Simulation summary

| compound | case | theory | remark | energy of reaction for ligand uptake [eV] |
|---|---|---|---|---|
| Cl-terminated m-HfO2(-111) (9.2 Cl nm⁻²) | reaction Hf* + Cl* + HBr(g) → HfBr* + HCl(g) at a top Hf atom (originally bonded to 4 O and 3 Cl), 1.31 nm² supercell | rev-vdW-DF2//r2SCAN+rVV10 | not checked against measurements; includes the strain of a crowded layer; may include a rearrangement of the surface | -0.36 |